According to HSE06, MnPd2In (space group Fm-3m) (+2% biaxial strain in the (001) plane) has a net spin moment of 1.2 Bohr magnetons per atom. According to HSE06, Ag3 Al2 Co1 Cu6 (space group No. 8) (in the Ru3CoCu6Al2 lattice) has a net spin moment of 0.2 Bohr magnetons per atom. According to r²SCAN, Nb2 Re1 Se8 W1 (space group No. 25) has a net spin moment of 0.1 Bohr magnetons per atom. According to r²SCAN, B2 Fe2 Ni1 (space group No. 127) has a net spin moment of 1.0 Bohr magnetons per atom. At the r2SCAN+rVV10 level, Co1 Mg5 Ni2 O8 (space group No. 123) (remark: not the ground state) shows a net spin moment of 0.4 Bohr magnetons per atom. At the HSE12 level, Fe2 W1 Zn1 (space group No. 123) shows a net spin moment of 1.5 Bohr magnetons per atom. According to r2SCAN+D4, C12H10CuN12 (space group P-1) (+0.75% biaxial strain in the (001) plane) has a net spin moment of 0.0 Bohr magnetons per atom. According to r²SCAN, Co4 Ir2 Mo1 Ta1 (space group No. 38) has a net spin moment of 0.4 Bohr magnetons per atom. According to r²SCAN, C38-type manganese aluminum germanide (uniaxial strain ε = -0.5% along [100]) has a net spin moment of 0.8 Bohr magnetons per atom. In the lab, unstrained MnAlGe (Cu2Sb type, P4/nmm) shows a saturation moment per atom of 0.567 μB (spontaneous moment). According to vdW-DF, Co1 Hf1 Ir1 Sc1 (space group No. 216) (+1% equibiaxial strain in (110)) has a net spin moment of 0.2 Bohr magnetons per atom. At the r²SCAN level, HfV (space group Pm-3m) (spins up-up-down-down) shows a net spin moment of 0.0 Bohr magnetons per atom. According to BLYP, As2 La2 Mn1 O2 Zn1 (space group No. 115) has a net spin moment of 0.0 Bohr magnetons per atom. According to GGA-PBEsol, Co1 Ni5 (space group No. 189) (+2% equibiaxial strain in (0001)) has a net spin moment of 0.8 Bohr magnetons per atom. According to HSE06, Ni3 Pt2 Rh1 (space group No. 156) has a net spin moment of 0.8 Bohr magnetons per atom. According to GGA-PBEsol, Co1 S1 Se1 (space group No. 31) ((110)-layered antiferromagnetic order) has a net spin moment of 0.0 Bohr magnetons per atom. According to HSE06, Li1 Mn1 O1 P1 (space group No. 51) has a net spin moment of 0.0 Bohr magnetons per atom. At the HSE06 level, tetragonal ZnV2O4 shows a net spin moment of 0.0 Bohr magnetons per atom. At the GGA-PBEsol level, Al1 Cr1 Ga2 Rh4 (space group No. 123) (under 6 GPa pressure) shows a net spin moment of 0.0 Bohr magnetons per atom. According to TPSS, B6 Mn1 V1 (space group No. 8) has a net spin moment of 0.1 Bohr magnetons per atom. At the LDA level, As2 Mg6 Mn1 (space group No. 189) (uniaxial strain ε = -0.75% along [0001]) shows a net spin moment of 0.4 Bohr magnetons per atom. At the r²SCAN level, Co3 Ni3 Pt2 (space group No. 166) shows a net spin moment of 1.1 Bohr magnetons per atom. According to r²SCAN, Bi3 Fe2 O9 Ru1 (space group No. 12) has a net spin moment of 0.7 Bohr magnetons per atom. According to r2SCAN+rVV10, Mn2CrTe6 (space group C2/m) has a net spin moment of 1.0 Bohr magnetons per atom. At the OFR2 level, URh2Si2 (space group I4/mmm) shows a net spin moment of 0.0 Bohr magnetons per atom.